Computed values

According to MS2, rhombohedral SrTiSb2 in R-3m has a density of states within about 0.2 eV of the Fermi energy of 0.313 states/eV per atom and a Fermi velocity averaged over the Fermi surface of 4.594 10⁵ m/s. According to DFT (PBEsol), orthorhombic Ta5Nb4 in Fmmm (uniaxial [010] strain of -1.5%) has a density of states within about 0.2 eV of the Fermi energy of 1.379 states/eV per atom, an elastic strain energy of 2.096 meV atom⁻¹ and a longitudinal stress in uniaxial tension (+) or compression (−) of -2.697 GPa. At the hybrid DFT (HSE06) level, tetragonal Nb7Sn in I4/mmm ((110) in-plane biaxial strain of +1.2%) shows a density of states within about 0.2 eV of the Fermi energy of 0.967 states/eV per atom. According to DFT (r2SCAN), tetragonal NiAu3In in I4mm has a density of states within about 0.2 eV of the Fermi energy of 0.504 states/eV per atom. According to mBEEF, tetragonal Hf5Cd4Al in P4/mmm ((001) plane strained biaxially by +1.5%, remaining dimensions unchanged) has a density of states within about 0.2 eV of the Fermi energy of 0.886 states/eV per atom. At the TM level, trigonal AuAgPd2In2 in P3m1 shows a density of states within about 0.2 eV of the Fermi energy of 0.385 states/eV per atom. According to DFT (PBEsol), rhombohedral HfSb in R3m has a density of states within about 0.2 eV of the Fermi energy of 0.339 states/eV per atom, a Fermi velocity averaged over the Fermi surface of 3.008 10⁵ m/s and a ΔE relative to P63/mmc of 46.14 meV atom⁻¹. At the BEEF-vdW level, orthorhombic Ag3In2 in Fddd (remark: doubtful: the k-mesh, or the interpolation on it, may be too coarse) shows a density of states within about 0.2 eV of the Fermi energy of 0.300 states/eV per atom. According to mBEEF, tetragonal NiRu6Al in P4/mmm has a density of states within about 0.2 eV of the Fermi energy of 1.195 states/eV per atom. According to vdW-DF2, trigonal Ga3BN2P2 in P3m1 (lattice parameters set to Al3BN2P2 values) has a density of states within about 0.2 eV of the Fermi energy of 0.053 states/eV per atom. According to DFT (r2SCAN), monoclinic HfCr3C2N2 in C2/m has a density of states within about 0.2 eV of the Fermi energy of 0.393 states/eV per atom. At the BEEF-vdW level, cubic Co2NiAl in Fm-3m shows a density of states within about 0.2 eV of the Fermi energy of 0.808 states/eV per atom, a Fermi velocity averaged over the Fermi surface of 2.598 10⁵ m/s, a spin polarisation of the electronic states near the Fermi level of -40.81 % and a largest local spin magnetic moment μ_spin of 1.126 μB. According to DFT (PBEsol), cubic CoCuBi in F-43m has a density of states within about 0.2 eV of the Fermi energy of 0.906 states/eV per atom, a Fermi velocity averaged over the Fermi surface of 4.309 10⁵ m/s, a spin polarisation of the electronic states near the Fermi level of -24.47 % and a largest local spin magnetic moment μ_spin of 0.760 μB. At the OFR2 level, GaAlNAs in P3m1 shows a density of states within about 0.2 eV of the Fermi energy of 0.126 states/eV per atom. At the hybrid DFT (HSE06) level, Au3Cu3Sn2 in Pmmm shows a density of states within about 0.2 eV of the Fermi energy of 0.242 states/eV per atom. At the DFT (PBEsol) level, tetragonal Al3N2As in I-4m2 ((001) in-plane biaxial strain of -1.5%) shows a density of states within about 0.2 eV of the Fermi energy of 0.174 states/eV per atom, an elastic strain energy of 0.652 meV atom⁻¹ and a direction-averaged in-plane stress σ_ip (positive for tension) of -0.635 GPa. At the WC level, orthorhombic Pt3Au in Cmmm shows a density of states within about 0.2 eV of the Fermi energy of 1.216 states/eV per atom and a Fermi velocity averaged over the Fermi surface of 3.781 10⁵ m/s. At the DFT (r2SCAN) level, rhombohedral Sc2AlSe in R3m shows a density of states within about 0.2 eV of the Fermi energy of 0.602 states/eV per atom and a Fermi velocity averaged over the Fermi surface of 3.184 10⁵ m/s. According to hybrid DFT (HSE06), kotulskite (palladium monotelluride) has a density of states within about 0.2 eV of the Fermi energy of 0.352 states/eV per atom and a Fermi velocity averaged over the Fermi surface of 7.317 10⁵ m/s. According to DFT (PBEsol), tetragonal SrAuBi in I4_1md has a density of states within about 0.2 eV of the Fermi energy of 0.427 states/eV per atom and a ΔE relative to P-6m2 of 36.39 meV atom⁻¹. According to HISS, monoclinic ordered Y2Co2In0.5Ga0.5 in C2 (non-spin-polarized) has a density of states within about 0.2 eV of the Fermi energy of 0.403 states/eV per atom and a ΔE vs. the FM-initialized calculation of 1034 meV per Co atom. According to hybrid DFT (HSE06), LuNi4Ga2Al in R-3m (+1% biaxial strain in the (10-10) plane) has a density of states within about 0.2 eV of the Fermi energy of 0.329 states/eV per atom, an elastic strain energy of 1.520 meV atom⁻¹ and a direction-averaged in-plane stress σ_ip (positive for tension) of 1.765 GPa. At the DFT (r2SCAN) level, RbSmO2 in R-3m shows a density of states within about 0.2 eV of the Fermi energy of 1.321 states/eV per atom, a Fermi velocity averaged over the Fermi surface of 0.245 10⁵ m/s, a spin polarisation of the electronic states near the Fermi level of 100 % and a largest local spin magnetic moment μ_spin of 4.882 μB. According to DFT-LDA, rhombohedral Fe3AlN4 in R3m ((0001) in-plane biaxial strain of -1.2%) has a density of states within about 0.2 eV of the Fermi energy of 0.672 states/eV per atom and a largest local spin magnetic moment μ_spin of 0.000 μB. According to vdW-DF-cx, rhombohedral CrMnF6 in R-3 has a density of states within about 0.2 eV of the Fermi energy of 0.511 states/eV per atom, a spin polarisation of the electronic states near the Fermi level of 85.32 % and a largest local spin magnetic moment μ_spin of 3.502 μB. At the GFN1-xTB (tight binding) level, rhombohedral Pt2Se3 in R-3m ((0001) plane strained biaxially by -3%, remaining dimensions unchanged) shows a density of states within about 0.2 eV of the Fermi energy of 0.324 states/eV per atom. According to r2SCAN+D3(BJ), trigonal Sn2TeSe6 in P-31m (lattice parameters set to Sn2TeS6 values) has a density of states within about 0.2 eV of the Fermi energy of 0.045 states/eV per atom, a shear modulus (VRH average) of 25.87 GPa, a Hill Young's modulus E_H of 68.05 GPa, a C11 of 129.2 GPa, a C12 of 55.38 GPa and a C13 of 35.18 GPa. At the PBEsol+SOC level, GdO2 in P42/mnm shows a density of states within about 0.2 eV of the Fermi energy of 0.852 states/eV per atom, a largest local spin magnetic moment μ_spin of 6.532 μB, a maximum on-site orbital magnetic moment (absolute value) of 0.038 μB and a ΔE relative to C2/m of 373.2 meV atom⁻¹. According to DFT (PBEsol), monoclinic MgRh6Pt in C2/m (P = 5 GPa) has a density of states within about 0.2 eV of the Fermi energy of 1.135 states/eV per atom. At the DFT (PBEsol) level, hexagonal LaNiSb in P6_3/mmc shows a density of states within about 0.2 eV of the Fermi energy of 0.511 states/eV per atom. According to DFT (r2SCAN), cubic Ag3BiSe4 in P-43m has a density of states within about 0.2 eV of the Fermi energy of 0.557 states/eV per atom, a shear modulus (VRH average) of 8.94 GPa, a Hill Young's modulus E_H of 25.33 GPa, a C11 of 56.82 GPa, a C12 of 46.94 GPa and a C44 of 13.30 GPa. According to r2SCAN+rVV10, hexagonal PtMo2Se2Te4 in P-6m2 ((0001) plane strained biaxially by +2%, remaining dimensions unchanged) has a density of states within about 0.2 eV of the Fermi energy of 0.343 states/eV per atom, an elastic strain energy of 7.870 meV atom⁻¹ and a direction-averaged in-plane stress σ_ip (positive for tension) of 2.545 GPa.